vdW-DF-cx predicts that YIn2GaO6 [R3] (remark: doubtful: it includes the strain energy of another functional's geometry) has an enthalpy of formation of -2.34 eV/atom.

r²SCAN gives orthorhombic Hf₂SnSe₆ [Immm, orthorhombic] (remark: doubtful: it includes the strain energy of another functional's geometry) an enthalpy of formation of -0.79 eV/atom.

GGA-PBEsol predicts that trigonal ordered Cd₀.₂₅Zn₀.₇₅O [P3m1, trigonal] (remark: doubtful: it includes the strain energy of another functional's geometry) has an enthalpy of formation of -1.30 eV/atom.

r²SCAN gives orthorhombic Y₃NbO₇ [Cmmm, orthorhombic] an enthalpy of formation of -3.66 eV/atom.

MACE-MPA-0+D3(BJ) (machine-learned potential) predicts that trigonal ZrSiO₄ [P312, trigonal] has an enthalpy of formation of -3.04 eV/atom. As measured, ZrSiO4 (phase not stated) has a formation enthalpy of -2034.7 kJ/mol, or -3.5147 eV/atom (298 K).

PET-OMat-S (machine-learned potential) predicts that rhombohedral Ru₂CoNi₂Si₁₀ [R3m, rhombohedral] has an enthalpy of formation of -0.35 eV/atom.

rev-vdW-DF2 predicts that hexagonal ZrWS₄ [P6̄m2, hexagonal] has an enthalpy of formation of -1.20 eV/atom.

LAK predicts that tetragonal TiTaCN [P4/mmm, tetragonal] has an enthalpy of formation of -1.12 eV/atom.

r²SCAN predicts that tetragonal SnIn₂Te₄ [I4̄m2, tetragonal] has an enthalpy of formation of -0.26 eV/atom.

GGA-PBE gives trigonal SnPb₅C₄Ge₂ [P3m1, trigonal] an enthalpy of formation of 1.05 eV/atom.

LDA predicts that trigonal Sc₂AlN₃ [P3̄m1, trigonal] has an enthalpy of formation of -2.10 eV/atom.

PBE+D4 predicts that tetragonal Al₄Sb₃Bi [P4̄m2, tetragonal] has an enthalpy of formation of -0.03 eV/atom.

GGA-PBEsol gives cubic Ta₃Al [Pm3̄n, cubic] an enthalpy of formation of -0.11 eV/atom. In the lab, Ta3Al (phase not stated) shows a formation enthalpy of -0.0964 eV/atom (298 K, Knudsen effusion mass spectrometry).

r²SCAN predicts that monoclinic In₄N₂PSb [Cm, monoclinic] has an enthalpy of formation of 0.11 eV/atom.

MACE-MPA-0 (machine-learned potential) predicts that hexagonal Li₆NiPb₂ [P6̄2m, hexagonal] has an enthalpy of formation of -0.11 eV/atom.

PET-OMat-S (machine-learned potential) gives hexagonal SrGa₂ [P6/mmm, hexagonal] an enthalpy of formation of -0.50 eV/atom.